DFT results

When an O atom (bonded to 2 In, 1 Ga and 1 Zn; 3.80 Å from the defect) at interstitial H (charge -1; as H on metal; nearest metals In at 2.1 Å, In at 2.2 Å, In at 2.2 Å, In at 2.9 Å and Zn at 2.9 Å) in amorphous indium gallium zinc oxide with an atomic ratio of In:Ga:Zn = 5:1:6 is calculated with HSE06 on r²SCAN geometries (remark: such values missed their lab check; a learned potential made the glass; usually not the lowest form at this charge), the quadrupole coupling C_Q of ¹⁷O is 1.25 MHz. We ran LAK on r²SCAN geometries on an O atom (bonded to 3 In and 1 Zn; 3.08 Å from the defect) at interstitial H (charge +1; as a hydroxyl; nearest metals Ga at 2.4 Å, In at 2.6 Å, Zn at 2.6 Å, Ga at 2.8 Å and In at 3.1 Å) in amorphous indium gallium zinc oxide with an atomic ratio of In:Ga:Zn = 3:2:1 (remark: such values missed their lab check; a learned potential made the glass) and found that its quadrupole coupling C_Q of ¹⁷O is 3.58 MHz. We ran HSE06 on r²SCAN geometries on an O atom (bonded to 4 In; 3.55 Å from the defect) at interstitial H (charge +1; as a hydroxyl; nearest metals In at 2.6 Å, In at 2.7 Å, In at 2.8 Å, Ga at 2.9 Å and In at 3.5 Å) in non-crystalline In-Ga oxide of metal composition In:Ga = 3:1 (remark: such values missed their lab check; a learned potential made the glass) and found that its quadrupole coupling C_Q of ¹⁷O is 2.20 MHz. When an O atom (bonded to 4 In; 3.11 Å from the defect) at an O vacancy holding one H (charge -1; as H on metal; the missing O was bonded to 3 In; nearest metals In at 2.1 Å, In at 2.4 Å, In at 2.5 Å, In at 3.2 Å and In at 3.6 Å) in amorphous form of In2O3 is calculated with LAK on r²SCAN geometries (remark: such values missed their lab check; a learned potential made the glass; it may ionize in a larger cell; metals trap two of the electrons, and in HSE06 such forms are almost never as stable as charge +1; includes a lasting rearrangement of the glass; the sign means little, as η is near 1), the quadrupole coupling C_Q of ¹⁷O is 1.41 MHz. We ran LAK on r²SCAN geometries on an O atom (bonded to 3 In and 1 Zn; 2.79 Å from the defect) at an O vacancy holding one H (charge -1; as H on metal; the missing O was bonded to 1 In, 1 Ga and 2 Zn; nearest metals In at 1.4 Å, In at 2.1 Å, In at 2.1 Å, Zn at 3.0 Å and Ga at 3.4 Å) in amorphous indium gallium zinc oxide with an atomic ratio of In:Ga:Zn = 4:2:3 (remark: such values missed their lab check; a learned potential made the glass; metals trap two of the electrons, and in HSE06 such forms are almost never as stable as charge +1) and found that its quadrupole coupling C_Q of ¹⁷O is 3.55 MHz. We ran DFT (r2SCAN) on an O atom (bonded to 3 Ga at 1.87 to 2.05 Å) in amorphous form of InGaZnO4 (defect-free, quenched sample 3) (remark: such values missed their lab check; a learned potential made the glass) and found that its quadrupole coupling C_Q of ¹⁷O is 4.71 MHz and its field-gradient asymmetry η is 0.49. We ran DFT (r2SCAN) on an O atom (bonded to 2 Ga and 1 Zn; 2.99 Å from the defect) at interstitial H (charge -1; as a hydroxyl; nearest metals Ga at 2.3 Å, Zn at 2.4 Å, Ga at 2.5 Å, Ga at 2.6 Å and Ga at 2.7 Å) in non-crystalline Ga-Zn oxide of metal composition Ga:Zn = 5:1 (remark: such values missed their lab check; a learned potential made the glass; metals trap two of the electrons, and in HSE06 such forms are almost never as stable as charge +1; includes a lasting rearrangement of the glass) and found that its quadrupole coupling C_Q of ¹⁷O is 5.30 MHz and its field-gradient asymmetry η is 0.81. We ran DFT (r2SCAN) on an O atom (bonded to 2 Ga and 2 Zn; 2.94 Å from the defect) at interstitial H (charge -1; as H on metal; nearest metals Zn at 1.6 Å, Zn at 1.7 Å, Ga at 2.3 Å, Zn at 2.8 Å and In at 3.1 Å) in amorphous In-Ga-Zn oxide (In:Ga:Zn = 1:3:6) (remark: such values missed their lab check; a learned potential made the glass; usually not the lowest form at this charge) and found that its quadrupole coupling C_Q of ¹⁷O is 2.95 MHz and its field-gradient asymmetry η is 0.58. When an O atom (bonded to 1 In and 2 Ga; 3.02 Å from the defect) at an O vacancy (charge 0; the missing O was bonded to 2 In and 1 Ga; nearest metals Ga at 1.7 Å, In at 1.9 Å, In at 2.0 Å, Ga at 3.7 Å and In at 3.7 Å) in non-crystalline In-Ga oxide of metal composition In:Ga = 1:1 is calculated with LAK on r²SCAN geometries (remark: such values missed their lab check; a learned potential made the glass; the structure isn't a minimum in HSE06), the quadrupole coupling C_Q of ¹⁷O is 5.46 MHz. When an O atom (bonded to 1 In, 1 Ga and 2 Zn; 3.59 Å from the defect) at an O vacancy holding one H (charge -1; as H on metal; the missing O was bonded to 1 In and 2 Zn; nearest metals Zn at 1.9 Å, Zn at 2.3 Å, Zn at 2.9 Å, In at 2.9 Å and Zn at 3.3 Å) in amorphous In-Ga-Zn oxide (In:Ga:Zn = 1:1:2) is calculated with HSE06 on r²SCAN geometries (remark: such values missed their lab check; a learned potential made the glass; it may ionize in a larger cell; metals trap two of the electrons, and in HSE06 such forms are almost never as stable as charge +1; includes a lasting rearrangement of the glass), the quadrupole coupling C_Q of ¹⁷O is -3.07 MHz. We ran DFT (r2SCAN) on an O atom (bonded to 1 In, 1 Ga and 1 Zn; 2.92 Å from the defect) at an O vacancy holding one H (charge -1; as H on metal; the missing O was bonded to 2 In and 2 Zn; nearest metals Zn at 1.5 Å, Zn at 2.1 Å, In at 2.5 Å, In at 2.5 Å and In at 2.9 Å) in amorphous In-Ga-Zn oxide (In:Ga:Zn = 2:1:1) (remark: such values missed their lab check; a learned potential made the glass; it may ionize in a larger cell; metals trap two of the electrons, and in HSE06 such forms are almost never as stable as charge +1; includes a lasting rearrangement of the glass) and found that its quadrupole coupling C_Q of ¹⁷O is 4.47 MHz and its field-gradient asymmetry η is 0.57. We ran HSE06 on r²SCAN geometries on an O atom (bonded to 3 In and 1 Zn at 2.13 to 2.19 Å) in amorphous In-Zn oxide (In:Zn = 5:1) (defect-free, quenched sample 2) (remark: such values missed their lab check; a learned potential made the glass) and found that its quadrupole coupling C_Q of ¹⁷O is 3.30 MHz. When an O atom (bonded to 1 In, 2 Ga and 1 Zn at 1.85 to 2.43 Å) in amorphous In-Ga-Zn oxide (In:Ga:Zn = 1:3:2) (defect-free, quenched sample 2) is calculated with LAK on r²SCAN geometries (remark: such values missed their lab check; a learned potential made the glass), the quadrupole coupling C_Q of ¹⁷O is 2.93 MHz. When an O atom (bonded to 2 Ga and 2 Zn; 3.31 Å from the defect) at an O vacancy (charge 0; the missing O was bonded to 1 Ga and 2 Zn; nearest metals Ga at 1.5 Å, Zn at 1.6 Å, Zn at 2.0 Å, Ga at 3.1 Å and Zn at 3.6 Å) in non-crystalline Ga-Zn oxide of metal composition Ga:Zn = 1:2 is calculated with LAK on r²SCAN geometries (remark: such values missed their lab check; a learned potential made the glass), the quadrupole coupling C_Q of ¹⁷O is -2.50 MHz. When an O atom (bonded to 3 In and 1 Ga; to 2 In and 1 Ga without the defect; 1.91 Å from the defect) at interstitial H (charge -1; as a hydroxyl; nearest metals In at 2.4 Å, In at 2.6 Å, In at 2.6 Å, Ga at 2.7 Å and In at 3.0 Å) in amorphous indium gallium zinc oxide with an atomic ratio of In:Ga:Zn = 5:1:3 is calculated with LAK on r²SCAN geometries (remark: such values missed their lab check; a learned potential made the glass; the structure isn't a minimum in HSE06; it may ionize in a larger cell; metals trap two of the electrons, and in HSE06 such forms are almost never as stable as charge +1), the quadrupole coupling C_Q of ¹⁷O is 4.21 MHz. We ran HSE06 on r²SCAN geometries on an O atom (bonded to 1 In and 2 Ga; 2.61 Å from the defect) at an O vacancy (charge 0; the missing O was bonded to 3 Ga; nearest metals Ga at 1.5 Å, Ga at 1.8 Å, Ga at 2.1 Å, Ga at 3.2 Å and Ga at 3.5 Å) in amorphous In-Ga oxide (In:Ga = 1:5) (remark: such values missed their lab check; a learned potential made the glass) and found that its quadrupole coupling C_Q of ¹⁷O is 5.24 MHz. When an O atom (bonded to 2 Ga and 1 Zn; 2.43 Å from the defect) at an O vacancy (charge +2; the missing O was bonded to 3 Ga; nearest metals Ga at 2.0 Å, Ga at 2.2 Å, Ga at 2.4 Å, Zn at 3.1 Å and Ga at 3.1 Å) in non-crystalline Ga-Zn oxide of metal composition Ga:Zn = 2:1 is calculated with HSE06 on r²SCAN geometries (remark: such values missed their lab check; a learned potential made the glass; the sign means little, as η is near 1), the quadrupole coupling C_Q of ¹⁷O is -5.95 MHz. When an O atom (bonded to 2 In and 2 Zn; 2.91 Å from the defect) at an O vacancy (charge +2; the missing O was bonded to 3 In; nearest metals In at 2.5 Å, In at 2.5 Å, In at 2.5 Å, In at 3.3 Å and Zn at 3.4 Å) in amorphous In-Ga-Zn oxide (In:Ga:Zn = 2:1:2) is calculated with DFT (r2SCAN) (remark: such values missed their lab check; a learned potential made the glass; includes a lasting rearrangement of the glass), the quadrupole coupling C_Q of ¹⁷O is -1.78 MHz and the field-gradient asymmetry η is 0.06. When an O atom (bonded to 3 In and 1 Zn at 2.07 to 2.28 Å) in amorphous In-Ga-Zn oxide (In:Ga:Zn = 3:1:2) (defect-free, quenched sample 3) is calculated with DFT (r2SCAN) (remark: such values missed their lab check; a learned potential made the glass), the quadrupole coupling C_Q of ¹⁷O is 4.07 MHz and the field-gradient asymmetry η is 0.35. When an O atom (bonded to 2 Ga and 1 Zn at 1.83 to 2.06 Å) in amorphous In-Ga-Zn oxide (In:Ga:Zn = 2:3:1) (defect-free, quenched sample 1) is calculated with r²SCAN with semicore states (remark: such values missed their lab check; a learned potential made the glass), the quadrupole coupling C_Q of ¹⁷O is 5.56 MHz. When an O atom (bonded to 1 Ga and 2 Zn; 3.94 Å from the defect) at interstitial H (charge +1; as a hydroxyl; nearest metals Zn at 2.4 Å, Zn at 2.6 Å, Zn at 2.6 Å, Zn at 2.6 Å and Zn at 2.7 Å) in non-crystalline Ga-Zn oxide of metal composition Ga:Zn = 1:5 is calculated with HSE06 on r²SCAN geometries (remark: such values missed their lab check; a learned potential made the glass), the quadrupole coupling C_Q of ¹⁷O is 4.41 MHz. We ran HSE06 on r²SCAN geometries on an O atom (bonded to 1 In and 3 Zn; 2.77 Å from the defect) at interstitial H (charge -1; as a hydroxyl; nearest metals Zn at 2.5 Å, Zn at 2.6 Å, In at 2.7 Å, In at 2.8 Å and Zn at 2.9 Å) in amorphous indium gallium zinc oxide with an atomic ratio of In:Ga:Zn = 1:1:4 (remark: such values missed their lab check; a learned potential made the glass; it may ionize in a larger cell; metals trap two of the electrons, and in HSE06 such forms are almost never as stable as charge +1) and found that its quadrupole coupling C_Q of ¹⁷O is 3.48 MHz. We ran LAK on r²SCAN geometries on an O atom (bonded to 2 In and 1 Ga; 3.35 Å from the defect) at an O vacancy holding two H (charge 0; as two H on metals; the missing O was bonded to 1 In and 2 Ga; nearest metals Ga at 1.9 Å, In at 2.4 Å, In at 3.1 Å, Ga at 3.3 Å and Ga at 3.4 Å) in non-crystalline In-Ga oxide of metal composition In:Ga = 1:2 (remark: such values missed their lab check; a learned potential made the glass; includes a lasting rearrangement of the glass) and found that its quadrupole coupling C_Q of ¹⁷O is 4.18 MHz. We ran DFT (r2SCAN) on an O atom (bonded to 3 In and 1 Zn; 3.79 Å from the defect) at an O vacancy (charge +2; the missing O was bonded to 2 In and 1 Zn; nearest metals In at 2.1 Å, Zn at 2.2 Å, In at 2.6 Å, In at 3.3 Å and In at 3.4 Å) in amorphous indium gallium zinc oxide with an atomic ratio of In:Ga:Zn = 10:1:1 (remark: such values missed their lab check; a learned potential made the glass) and found that its quadrupole coupling C_Q of ¹⁷O is 2.38 MHz and its field-gradient asymmetry η is 0.13.